We ran HSE06 on r²SCAN geometries on an O atom (bonded to 3 In; 3.68 Å from the defect) at an O vacancy (charge 0; the missing O was bonded to 1 In, 1 Ga and 1 Zn; nearest metals Ga at 1.5 Å, Zn at 1.8 Å, In at 1.8 Å, In at 3.4 Å and Zn at 3.4 Å) in InGaZnO$_4$ (amorphous, quench rate = 3 K/ps) (remark: such values missed their lab check; a learned potential made the glass) and found that its C_Q(¹⁷O) is 4.30 MHz.